At the HSE06 on r2SCAN geometries level, a Ga atom (neighbours O at 1.88, 1.91 and 1.91 Å; nearest metal Ga at 3.00 Å; 3.88 Å from the defect) with the most spin in its sphere at an O vacancy holding one H (charge 0; as H on metal; the missing O was bonded to 3 Ga; nearest metals Ga at 1.9 Å, Ga at 2.1 Å, Ga at 2.1 Å, Ga at 3.1 Å and Ga at 3.6 Å) in amorphous Ga2O3 (remark: not checked against measurements; a learned potential made the glass; this method's Ga and In couplings were 30 to 70% too small in two measured radicals; the isotropic part lacks core polarization; this form is never the stable one in HSE06) shows an isotropic ⁶⁹Ga hyperfine coupling of 4485 MHz, a principal ⁶⁹Ga hyperfine value (smallest in size) of 4423 MHz, a principal ⁶⁹Ga hyperfine value (middle in size) of 4426 MHz and a principal ⁶⁹Ga hyperfine value (largest in size) of 4606 MHz.

At the r2SCAN meta-GGA level, a Ga atom (neighbours O at 1.87, 1.89 and 1.94 Å; nearest metal Ga at 3.00 Å; 1.69 Å from the defect) with the most spin in its sphere at an O vacancy with one H 2.1 Å away (charge 0; as H on metal; the missing O was bonded to 3 Ga; the metals nearest to the vacant site are Ga at 1.7 Å, Ga at 2.2 Å, Ga at 2.4 Å, Ga at 3.2 Å and Ga at 3.4 Å) in amorphous In-Ga oxide (In:Ga = 1:5) (remark: not checked against measurements; a learned potential made the glass; this method's Ga and In couplings were 30 to 70% too small in two measured radicals; the isotropic part lacks core polarization; this form is never the stable one in HSE06) shows an isotropic ⁶⁹Ga hyperfine coupling of 3895 MHz, a principal ⁶⁹Ga hyperfine value (smallest in size) of 3814 MHz, a principal ⁶⁹Ga hyperfine value (middle in size) of 3815 MHz and a principal ⁶⁹Ga hyperfine value (largest in size) of 4057 MHz.

At the HSE06 on r2SCAN geometries level, a Ga atom (neighbours O at 1.81, 1.81, 1.84 and 1.87 Å; nearest metal Zn at 2.98 Å; 5.05 Å from the defect) at an O vacancy holding one H (charge 0; as H on metal; the missing O was bonded to 1 In, 1 Ga and 2 Zn; nearest metals Ga at 2.0 Å, Zn at 2.2 Å, In at 2.3 Å, Zn at 2.4 Å and In at 3.5 Å) in InGaZnO$_4$ (amorphous) (remark: not checked against measurements; a learned potential made the glass; it may ionize in a larger cell; this method's Ga and In couplings were 30 to 70% too small in two measured radicals; the isotropic part lacks core polarization; this form is never the stable one in HSE06) shows an isotropic ⁶⁹Ga hyperfine coupling of 94.0 MHz, a principal ⁶⁹Ga hyperfine value (smallest in size) of 92.0 MHz, a principal ⁶⁹Ga hyperfine value (middle in size) of 92.0 MHz and a principal ⁶⁹Ga hyperfine value (largest in size) of 99.0 MHz.

According to LAK on r2SCAN geometries, a Ga atom (neighbours O at 1.84, 1.85, 1.88 and 1.90 Å; nearest metal Ga at 3.08 Å; 4.25 Å from the defect) at an O vacancy holding one H (charge 0; as H on metal; the missing O was bonded to 2 Ga and 2 Zn; nearest metals Zn at 1.8 Å, Ga at 1.9 Å, Ga at 2.0 Å, Zn at 2.2 Å and Ga at 3.3 Å) in a-Ga-Zn-O (cation ratio Ga:Zn = 5:1) (remark: not checked against measurements; a learned potential made the glass; it may ionize in a larger cell; the isotropic part lacks core polarization; this form is never the stable one in HSE06) has an isotropic ⁶⁹Ga hyperfine coupling of 110 MHz, a principal ⁶⁹Ga hyperfine value (smallest in size) of 107 MHz, a principal ⁶⁹Ga hyperfine value (middle in size) of 107 MHz and a principal ⁶⁹Ga hyperfine value (largest in size) of 115 MHz.